First-principles data

With HSE, we obtain for interstitial H in amorphous In-Ga-Zn oxide (In:Ga:Zn = 3:2:1) (174-atom sample no. 2) (remark: a learned potential made the glass; not checked against measurements; the RPA puts such levels lower in energy) a level depth EC − ε(+1/-1) with each charge at its own most stable site (charge -1 limited to the hydride form) of -0.90 eV and a +1/-1 transition level depth below the conduction band edge, from the global-minimum site of each charge state of -0.35 eV. With ωB97M-V/SMD//B3LYP-D4, we obtain for the wet-etch step in which H3PO4 in water breaks the Si-N bond of the SiBN cluster model Si(NH2)3-NHBH2 (explicit solvation by 3 further H2O, 1 mol dm⁻³ etchant, associative mechanism as an alternative to the lowest route found) (remark: this method missed its lab check; ωB97M-V's Si-N barriers are far below those from measured etch rates) a Gibbs free energy barrier at 25 °C (largest rise from the reactants or any preceding minimum) of 113.1 kJ mol⁻¹.